Task: estimate the rev-vdW-DF2 result for the elementary step CCCCO* + * → CCC* + CO* on Ru(101̄1).
Answer: C-C distance in the transition state (breaking bond) 1.91 Å, magnitude of the transition state's imaginary frequency (rigid slab) 464 cm-1, net Bader charge on the adsorbate in the transition state -1.16 e and zero-point correction to the forward barrier -0.05 eV

Q: What does rev-vdW-DF2 give for cyclo[CCCHCHCHCH]* → CCHCHCHCHC* on Rh(111) (remark: the barrier may be too low, as DFT didn't follow the whole path)?
A: The C-C distance in the transition state (breaking bond) is 1.95 Å, the magnitude of the transition state's imaginary frequency (rigid slab) is 89 cm-1, the net Bader charge on the adsorbate in the transition state is -0.42 e and the zero-point correction to the forward barrier is -0.09 eV.